Computed values

Ca2MgTe3 [Immm] was studied in r2SCAN+D3(BJ), where its directionally averaged hole effective mass (harmonic mean) equals 0.376 m_e and its median ħω of optical transitions equals 5.231 eV.
The (0001) surface of K4PdAs2 [R-3m] (9.2 Å film) was studied in v2-sregTM, where its N(E) within ~0.2 eV of EF equals 0.773 states/eV per atom.
Germanium at the oxygen position (site 1 of 2) in orthorhombic perovskite LaGaO3 (site fraction 1/24) was studied in PBEsol+D3(BJ), where its calculated widest band gap in the vicinity of the Fermi level equals 1.774 eV and its calculated HOMO-LUMO energy gap ΔEHL equals 1.774 eV. Experiment gives undoped LaGaO3 (orthorhombic perovskite, Pnma) a band gap of 4.4 eV.
Within DFT (PBEsol), Au substituting for W in WO3 [P-421m] (1 in 8) (remark: doubtful: the moment doesn't fit the electron count, so bands are partly filled on this k-mesh) is found to have a net magnetic moment of the simulation cell (spin only) of 0.778 μ_B and a largest on-site spin moment of 0.069 μ_B.
Neutral strontium on the cobalt site in Sr3CoIrO6 [R-3c] (44-atom supercell) was studied in DFT (r2SCAN), where its average outward relaxation of the first-neighbor shell around the defect equals 0.220 Å and its max. displacement of host atoms equals 0.227 Å.
Cesium at the barium position in baryte (BaSO4) (site fraction 1/8) was studied in r2SCAN+rVV10, where its net magnetic moment of the simulation cell (spin only) equals 1 μ_B and its largest on-site spin moment equals 0.098 μ_B.
Cd4ZnSTeSe3 [C2] was studied in DFT (r2SCAN), where its ρ equals 5.399 g/cc, its nearest-neighbor distance averaged over all atoms equals 2.590 Å, its length of lattice vector a equals 6.062 Å, its unit cell dimension b equals 30.48 Å, its c equals 6.069 Å and its conventional unit cell angle β equals 90.16 deg.
Within TM, a neutral yttrium vacancy (next to 1 Bi and 5 Te) in Y4BiTe3 [I4/mmm] (pure-element reservoirs, 40-atom supercell) (remark: doubtful: it includes the strain energy of another functional's geometry) is found to have a formation energy E_f of 0.7 eV.
Within HSEsol, a hcp Ru(10-11) slab [P63/mmc] (10.2 Å thick layer) (remark: doubtful: it includes the strain energy of another functional's geometry) is found to have an E_surf of 3.6 J m-2.
Zr5Ta3C4 [Cm] was studied in DFT (PBEsol), where its V/N equals 15 Å³ per atom.
Within hybrid DFT (HSE06), Hf3VN4 [R-3m] is found to have a N(E) within ~0.4 eV of EF of 0.308 states/eV per atom.
Hf2Zr2C3O [R-3m] was studied in vdW-DF2, where its N(E) within ~0.4 eV of EF equals 0.297 states/eV per atom.